When SnSr2S4 in Ama2, #40 (uniaxially strained by +1% along [100]) is calculated with GLLB-SC, the mean electron effective mass is 0.59 m_e. We ran LDA on Cs2Ge2Cl3Br3 in Cm and found that its lattice constant a is 7.491 Å, its lattice constant b is 7.481 Å, its lattice constant c is 10.55 Å, its density is 4.253 g/cm³, its mean distance to the nearest neighbour is 2.750 Å and its β of the conventional cell is 90.02 °. We ran r2SCAN on a sheet of Zr4SSe7 (+3% biaxial strain in its plane) and found that its energy relative to the unstrained cell is 18.93 meV/atom and its mean in-plane stress, positive in tension is 2.282 N/m. When ordered GeS0.5Se1.5 in C2, #5 is calculated with PBE, the static dielectric constant is 9.9.